| Crystal | Space group | Case | Functional | Remark | Substitution energy [eV] |
|---|---|---|---|---|---|
| ordered WS$_{0.25}$Te$_{1.75}$ | #156 | antimony-on-tellurium substitution ($\mathrm{Sb_{Te}}$) (site 1 of 7), site fraction 1/28 | vdW-DF2 | doubtful: it includes the strain energy of another functional's geometry | 1.1 |
| Co$_{3}$Mn$_{2}$Ge | #164 | aluminum-on-germanium substitution ($\mathrm{Al_{Ge}}$), site fraction 1/6 | HSE06 | doubtful: it includes the strain energy of another functional's geometry | 0.1 |
| Nb4IrPd3Si4 | Pm | Mo substituting for Nb (site 3 of 4), 1 in 8 | PET-OMAD-S (machine-learned potential) | - | 0.9 |
| RhBaF$_{6}$ | #166 | sulfur-on-fluorine substitution ($\mathrm{S_{F}}$), site fraction 1/18 | LDA | doubtful: it includes the strain energy of another functional's geometry | 3.8 |
| Cr$_{2}$CuSe$_{4}$ | #141 | gallium-on-copper substitution ($\mathrm{Ga_{Cu}}$), site fraction 1/4 | PBEsol | - | -0.5 |
| AgAu$_{3}$Cs$_{4}$ | #25 | zinc-on-silver substitution ($\mathrm{Zn_{Ag}}$), site fraction 1/4 | PET-OMAD-S+D3(BJ) (machine-learned potential) | - | -0.3 |
| Ir$_{2}$HfMg | #123 | cadmium-on-magnesium substitution ($\mathrm{Cd_{Mg}}$), site fraction 1/8 | SevenNet-0+D3(BJ) (machine-learned potential) | - | 1.0 |
| Cd2MnHgTe4 | Pmm2 | Bi substituting for Mn, 1 in 4 | r2SCAN+rVV10 | - | 2.3 |
| La$_{2}$BaSe$_{3}$ | #164 | sulfur-on-selenium substitution ($\mathrm{S_{Se}}$) (next to 3 Ba and 3 La), site fraction 1/12 | HSE06 | - | -0.1 |
| Pd$_{5}$ScAs | #123 | aluminum-on-arsenic substitution ($\mathrm{Al_{As}}$), site fraction 1/4 | r2SCAN+rVV10+SOC | - | -0.7 |
| ordered Ge$_{0.125}$Si$_{0.875}$ | #160 | antimony-on-silicon substitution ($\mathrm{Sb_{Si}}$) (site 12 of 14), site fraction 1/42 | TM | doubtful: it includes the strain energy of another functional's geometry | 1.0 |
| kesterite ZnCu$_{2}$GeTe$_{4}$ | - | niobium-on-germanium substitution ($\mathrm{Nb_{Ge}}$), site fraction 1/4 | r2SCAN | - | 0.2 |
| Cu2CdGeS3Te | Cm | Mn substituting for Cu, 1 in 8 | PBEsol | - | 0.6 |
| ordered Ta$_{0.25}$Nb$_{0.75}$As$_{0.5}$P$_{0.5}$ | #1 | tungsten-on-niobium substitution ($\mathrm{W_{Nb}}$) (next to 2 As and 4 P), site fraction 1/9 | PBEsol | - | 1.3 |
| wurtzite GaAs | P63mc | S substituting for As, 1 in 24 | MACE-MPA-0 (machine-learned potential) | - | -0.2 |
| TiNb$_{2}$Hf$_{4}$C$_{7}$ | #44 | germanium-on-carbon substitution ($\mathrm{Ge_{C}}$) (site 3 of 7), site fraction 1/14 | HSE06 | - | 3.1 |